First-principles data

Task: estimate the DFT-HSE06 result for V2Pd5Pt [I4/mmm] (remark: not the ground state; without LO-TO splitting).
Answer: highest optical phonon frequency at Γ 244 cm^-1

Task: estimate the DFT-r2SCAN result for orthorhombic ordered Ge0.25Si0.75 [No. 42].
Answer: cell volume per atom 22 Å3/atom

Q: What does DFT-r2SCAN give for trigonal TiNb2CN2 [No. 164]?
A: The heat of formation is -1.3 eV atom⁻¹.

Task: estimate the r2SCAN+D3(BJ)-ATM result for orthorhombic HfO2 [No. 31] ([100], [010] shear strain component = +3.38%).
Answer: lowest optical phonon frequency at Γ (imaginary shown as negative) 116.3 cm^-1, orientationally averaged electronic relative permittivity εr,∞ 4.689 and polarization-averaged long-wavelength refractive index 2.166
In the lab, unstrained HfO2 (phase not stated) shows an electronic permittivity of 4 (from refractive index squared) and a refractive index of 1.95 (infrared).

Q: What does rVV10 give for monoclinic Mo2PtS6 [No. 12]?
A: The incompressibility is 54 GPa.

Q: What does MVS give for rhombohedral KN3 [No. 166] ([1-100], [11-20] shear strain component = +6.75%)?
A: The calculated min. direct gap is 5.274 eV.

Task: estimate the DFT-HSE06 result for orthorhombic Ag3SeF2 [No. 71].
Answer: lowest optical phonon frequency at Γ (imaginary shown as negative) 14.44 cm^-1

Q: What does DFT-HSE06 give for orthorhombic YGa [No. 63] (remark: without LO-TO splitting)?
A: The highest optical phonon frequency at Γ is 209 cm^-1.